{"formula": "non-crystalline Al2O3 carrying 7.2 OH per nm² of surface", "case": "C atom (in C8H25N4Zr; bonded to 3 H and N; one of 8 alike) of reacted Zr(NMe2)4 (turned into C8H25N4Zr (with H from the slab, on O)), coverage = 0.45/nm2", "xc": "PBEsol ΔSCF on r²SCAN+rVV10 geometries", "remark": "not checked against measurements; one small patch, and a learned potential made the glass; the surface is metastable, as it has a lower form; other products may be lower", "shift in C 1s binding energy from C bonded to 3 H and N in gas-phase Zr(NMe2)4 (mean over 8 atoms) [eV]": -0.55}
{"formula": "N-adsorbed Si(100) (θ = 3.4 N/nm², clean starting surface: p(2×2), buckled dimers)", "case": "reaction N(g) → N(surface), in-plane supercell area: 1.18 nm2", "xc": "r²SCAN+rVV10", "remark": "this method missed its lab check on metals; a rebuilt layer, which a real surface needn't reach", "ΔEr averaged over coverage from 0 to this value [eV]": -6.24}
{"formula": "pre-reaction complex of the gas-phase protolysis IrCl3 + HCOOH → Ir(HCOO)Cl2 + HCl", "case": "on the triplet surface", "xc": "PW6B95-D3(BJ)//ωB97X-D3(BJ)", "remark": "not checked against measurements; strong spin-orbit coupling is left out", "relative enthalpy ΔH at 298 K (isolated reactants taken as zero) [kJ mol⁻¹]": -109.1}
{"formula": "fluorinated (-111)-oriented slab of monoclinic ZrO2 with 18.0 × 10¹⁴ fluorine atoms per cm²", "case": "reaction Zr* + 4 F* + 2 Zn(C2H5)2(g) → Zr vacancy + ZrF2(C2H5)2(g) + 2 ZnF(C2H5)(g) at a top Zr atom (originally bonded to 6 F; already out on the surface, 6.4 Å from its lattice site), reconstructed surface, 1.33 nm² cell", "xc": "ωB97M-V//r²SCAN+rVV10", "remark": "r2SCAN+rVV10 missed its lab check on which materials etch; the surface has many rebuilt forms, and lower ones may exist; the surface is metastable, as it has a lower form", "overall reaction energy, normalized per atom removed [eV]": 4.94}